[B2GP-PLYP-D3(BJ)//ωB97X-D3(BJ)] gas-phase dissociative electron attachment e⁻ + Mg(NEtMe)2 → Mg(NEtMe)⁻ + NEtMe (remark: not checked against measurements): E_th (thermochemical, 0 K) = 1.94 eV
[PBE0-D3(BJ)//ωB97X-D3(BJ)] the gas-phase ion-pair formation e⁻ + SiBr(NMe2) → SiBr⁻ + NMe2⁺ (rearranged) + e⁻ (remark: not checked against measurements): E_th (thermochemical, 0 K) = 8.32 eV